Simulation summary

Q: What does HSE06 give for BaCu2Al3 in P6/mmm, hexagonal?
A: The N(E) within ~0.4 eV of E_F is 0.290 states/eV per atom.

Task: estimate the MS-B86bl result for a neutral palladium-site vacancy (V(Pd)) (11-fold site) in MnPd5As in P4/mmm, tetragonal (supercell size: 28 atoms, reference: pure elements) (remark: doubtful: it includes the strain energy of another functional's geometry).
Answer: formation energy 1.52 eV

Task: estimate the optPBE-vdW result for Ta2NbWCo2 in Fmm2, orthorhombic.
Answer: N(E) within ~0.4 eV of E_F 0.929 states/eV per atom

Q: What does HISS give for the (010) facet of Hf2Mo3Ge4 in P2_1/c, monoclinic (10.2 Å thick) (remark: doubtful: it includes the strain energy of another functional's geometry)?
A: The E_surf is 1.92 J m-2.

Task: estimate the mBEEF result for the (100) facet of CrRh in Cmmm, orthorhombic (11.4 Å thick).
Answer: electron work function 4.79 eV

Task: estimate the HSE06 result for Y8Cu3Au3Zn2 in I4/mmm (remark: doubtful: it includes the strain energy of another functional's geometry).
Answer: ΔH_f -0.54 eV/atom

Q: What does LDA give for a neutral niobium-site vacancy (V(Nb)) (next to 8 Ge and 2 Si) in Ti2Nb2Ge7Si in C2, monoclinic (supercell size: 24 atoms, reference: pure elements) (remark: doubtful: it includes the strain energy of another functional's geometry)?
A: The formation energy is 2.84 eV.

Q: What does HSEsol give for TiV3 in Cmcm, orthorhombic?
A: The N(E) within ~0.2 eV of E_F is 1.082 states/eV per atom.